{"compound": "tetragonal Sr2CoOsO6 (100)", "system": "8.2 Å thick layer", "method": "DFT (r2SCAN)", "DOS near E_F (about ±0.2 eV) [states/eV per atom]": 0.241, "spin polarisation near the Fermi level [%]": 60.60, "maximum local spin moment [Bohr magnetons]": 2.751}
{"compound": "Nb-Al-Sn compound Nb5AlSn2", "space_group": "I4/mcm, tetragonal", "system": "(101) surface plane, 11.6 Å thick layer", "method": "HISS", "DOS near E_F (about ±0.2 eV) [states/eV per atom]": 0.476}
{"compound": "Mg-Ga compound Mg5Ga2", "space_group": "C2/c, monoclinic", "system": "(001) surface plane, 6.8 Å thick layer", "method": "DFT (r2SCAN)", "DOS near E_F (about ±0.2 eV) [states/eV per atom]": 0.348}
{"compound": "FrCuAs", "space_group": "C2/m", "method": "DFT (PBEsol)", "DOS near E_F (about ±0.2 eV) [states/eV per atom]": 0.691}
{"compound": "Zr-Au-Ag compound Zr2AuAg", "space_group": "P4/mmm, tetragonal", "system": "(110) surface plane, 6.5 Å thick layer", "method": "DFT (r2SCAN)", "DOS near E_F (about ±0.2 eV) [states/eV per atom]": 0.981}
{"compound": "Ca-La-Pd-Ga compound CaLaPd4Ga2", "space_group": "P-6m2, hexagonal", "system": "(11-20) surface plane, 6.5 Å thick layer", "method": "DFT (r2SCAN)", "remark": "doubtful", "DOS near E_F (about ±0.2 eV) [states/eV per atom]": 0.579}
{"compound": "barium platinum silicide Ba2PtSi", "space_group": "Amm2, orthorhombic", "system": "(010) surface plane, 7.5 Å thick layer", "method": "DFT (PBEsol)", "DOS near E_F (about ±0.2 eV) [states/eV per atom]": 0.932}
{"compound": "scandium bismuth telluride Sc3BiTe2", "space_group": "I4/mmm, tetragonal", "method": "DFT (PBEsol)", "DOS near E_F (about ±0.2 eV) [states/eV per atom]": 0.612}